[r2SCAN+rVV10] InTa2Se4 (0 1 0) surface (Imm2, orthorhombic): surface energy = 0.19 J m⁻²